O interstitial near the amorphous Al2O3/amorphous InGa3Zn2O8 interface, inside the amorphous Al2O3 film, 3.6 Å off interface 1, +1 state bonded to 1 aluminum and 1 oxygen, -2 state bonded to 4 aluminum; r2SCAN (remark: one site in one model; a metastable level in HSE06; the glass itself may hold the carrier; the same calculation in HSE06 missed its lab check); thermodynamic transition level ε(0/-1) relative to the valence band maximum of amorphous InGa3Zn2O8 1.12 eV
O-site N near the a-HfO2/a-InGa3Zn2O8 interface, z = 0.6 Å into amorphous InGa3Zn2O8, with z = 0 at interface 1; HISS (remark: one site in one model; the glass itself may hold the carrier; includes a wider rearrangement of the stack; the same calculation in HSE06 missed its lab check); thermodynamic transition level ε(+3/+2) relative to the valence band maximum of amorphous InGa3Zn2O8 2.92 eV; thermodynamic transition level ε(+2/+1) relative to the valence band maximum of amorphous InGa3Zn2O8 3.36 eV; thermodynamic transition level ε(+1/-1) relative to the valence band maximum of amorphous InGa3Zn2O8 3.29 eV